DFT results

Ba₂SrAu₃In₉ in No. 42 / r2SCAN / heat of formation -0.6 eV/atom
Pb3Zn2Se2Te3 in Imm2 / MS1 (remark: doubtful: it includes the strain energy of another functional's geometry) / heat of formation -0.3 eV/atom
AgTlVF₆ in No. 216 / r2SCAN / heat of formation -2.5 eV/atom
La₂DyAg in No. 139 / r2SCAN / heat of formation -0.1 eV/atom
BaSb₄O₆ in No. 123 / WC / heat of formation -1.3 eV/atom
YC in No. 63 / HSE06 / heat of formation 0.0 eV/atom
IrCr₂BiO₈ in No. 65 / PBEsol / heat of formation -1.4 eV/atom
Sc₂Ir₂Zn in No. 71 / SCAN (remark: doubtful: it includes the strain energy of another functional's geometry) / heat of formation -0.9 eV/atom
Ti₂Nb₃CrN₆ in No. 156 / HSE06 (remark: doubtful: it includes the strain energy of another functional's geometry) / heat of formation -1.2 eV/atom
SrPtCuGa₂ in No. 129 / r2SCAN / heat of formation -0.7 eV/atom
FeRhAu in No. 129 / PBEsol / heat of formation 0.1 eV/atom
Pt₂B in No. 194 / SCAN (remark: doubtful: it includes the strain energy of another functional's geometry) / heat of formation -0.2 eV/atom
ScPd₅Sb in No. 123 / PBEsol+SOC / heat of formation -0.7 eV/atom
HfTaNbN₃ in No. 156 / PET-OMAD-S (machine-learned potential) / heat of formation -1.4 eV/atom
TiCr₅Al₂ in No. 115 / r2SCAN / heat of formation 0.1 eV/atom
SrPtAs2 in Cmcm / PET-OMat-S (machine-learned potential) / heat of formation -0.8 eV/atom
SrAg₂Pt in No. 63 / r2SCAN / heat of formation -0.4 eV/atom
Pt₂NiCo₃ in No. 12 / rVV10 (remark: doubtful: it includes the strain energy of another functional's geometry) / heat of formation 0.0 eV/atom
Ga₄BP₅ in No. 160 / HSE06 / heat of formation -0.3 eV/atom
Sn3Cd3S2Te4 in Pm / r2SCAN (remark: doubtful: it includes the strain energy of another functional's geometry) / heat of formation -0.4 eV/atom
Cs₂CeI₆ in No. 164 / SevenNet-0 (machine-learned potential) / heat of formation -1.5 eV/atom
Ca₂CoOsO₆ in No. 87 / BEEF-vdW / heat of formation -1.8 eV/atom
AlPb₂TaO₆ in No. 225 / RPA@r2SCAN (remark: doubtful: it includes the strain energy of another functional's geometry) / heat of formation -2.4 eV/atom
Zr₃NbN in No. 221 / MS0 / heat of formation -0.7 eV/atom
ZrTiNi2Ge2 in Pmn21 / SevenNet-0 (machine-learned potential) / heat of formation -0.8 eV/atom
Pb2Cu2CoO2S2 in I4/mmm / PBEsol / heat of formation -0.6 eV/atom
GaFe in No. 221 / PBEsol / heat of formation -0.1 eV/atom
BaZn₂Si in No. 194 / PBEsol / heat of formation -0.2 eV/atom
Hf2TaC2N in Imm2 / r2SCAN / heat of formation -1.3 eV/atom
ordered AgSn₀.₅Ge₀.₅SiP₃ in No. 1, P1 chemical order, 57% hetero-pairs / PBEsol / heat of formation -0.1 eV/atom
HgSnSeTe in No. 156 / rVV10 / heat of formation -0.1 eV/atom
AuC₂N₃ in No. 63 / PET-MAD-S 1.6+D3(BJ) (machine-learned potential) / heat of formation 0.4 eV/atom